AgZn2In2 in C2/c by r2SCAN → hyperbolic bandwidth 0.00 eV, interband ε2 averaged over 800–2500 nm 62
TmAl in Pbcm by r2SCAN → hyperbolic bandwidth 0.00 eV, interband ε2 averaged over 800–2500 nm 43
HfPtCu in Cmcm by r2SCAN → hyperbolic bandwidth 0.00 eV, interband ε2 averaged over 800–2500 nm 30
PtAg2Ga8 in C2/m by r2SCAN → hyperbolic bandwidth 0.00 eV, interband ε2 averaged over 800–2500 nm 57
Ba4Au3Ga in Pmm2 by r2SCAN → hyperbolic bandwidth 0.00 eV, interband ε2 averaged over 800–2500 nm 27
Ta2Ni7 in C2/m by r2SCAN → hyperbolic bandwidth 0.00 eV, interband ε2 averaged over 800–2500 nm 62
BaSrNiCu in R3m by r²SCAN+rVV10 → hyperbolic bandwidth 0.00 eV, interband ε2 averaged over 800–2500 nm 25
Sc4NbN5 in Immm by r2SCAN → hyperbolic bandwidth 0.74 eV, interband ε2 averaged over 800–2500 nm 11
Sc5SiSe5 in C2/m by r2SCAN → hyperbolic bandwidth 0.00 eV, interband ε2 averaged over 800–2500 nm 3.8
Bi2Cu2ScO4S2 in I4/mmm by r²SCAN+rVV10 → hyperbolic bandwidth 0.54 eV, interband ε2 averaged over 800–2500 nm 1.8
Ca2Sn3 in P4/mbm by r2SCAN → hyperbolic bandwidth 0.00 eV, interband ε2 averaged over 800–2500 nm 28
SrPdSn in Pnma by r2SCAN → hyperbolic bandwidth 0.00 eV, interband ε2 averaged over 800–2500 nm 33
SrPd4Ga8 in I4/mmm by r2SCAN → hyperbolic bandwidth 0.00 eV, interband ε2 averaged over 800–2500 nm 45
BaCuTe2S4 in I-42m by r2SCAN → hyperbolic bandwidth 0.00 eV, interband ε2 averaged over 800–2500 nm 22
Mg3Ni2In4 in C2/m by r2SCAN → hyperbolic bandwidth 0.00 eV, interband ε2 averaged over 800–2500 nm 47
LaGa2Ge2 in I4/mmm by r2SCAN → hyperbolic bandwidth 0.43 eV, interband ε2 averaged over 800–2500 nm 31